Simulation summary

formula & space group & theory & result & experiment \\
\hline
Cu2Ge(PO4)2(OH)2·4H2O & P21/c & r²SCAN & highest phonon frequency 3773 cm-1; highest longitudinal phonon frequency at gamma 3773 cm-1; mean phonon frequency 881 cm-1; Debye temperature of the mean phonon frequency 1691 K; widest phonon gap 1553 cm-1; zero point energy 163.9 meV/atom & - \\
D8m Cr$_{5}$Si$_{3}$ & - & r²SCAN & highest phonon frequency 563 cm-1; mean phonon frequency 276 cm-1; Debye temperature of the mean phonon frequency 529 K; widest phonon gap 0 cm-1; zero point energy 51.3 meV/atom; isochoric specific heat at 298 K 0.496 J/(g K) & Cr5Si3 (I4/mcm): Debye temperature = 502 K (film, from parallel-resistor fit to resistivity curve, Bloch-Grüneisen resistivity fit) \\